Simulation summary

θ-alumina, V_{Al}, charge 0, spin 3/2, on the Al site with 4 O at a mean 1.77 Å, about C2 symmetry, nucleus: Al with 6 O at 1.86 to 2.03 Å, 4.35 Å from the atom with the most spin, mean of 2 alike / DD-PBE0 on HSE06 geometries (remark: the ground state is unsure) / e²qQ/h of ²⁷Al -5.25 MHz / Voronoi atomic spin population ρ -0.003 electrons
2H-aluminum nitride, N_{Al}, charge +1, spin 1/2, about Cs symmetry, nucleus: Al with 4 N at 1.85 to 1.98 Å, 2.8 Å from the atom with the most spin, mean of 2 alike / DD-PBE0 on HSE06 geometries / e²qQ/h of ²⁷Al 8.62 MHz / Voronoi atomic spin population ρ 0.017 electrons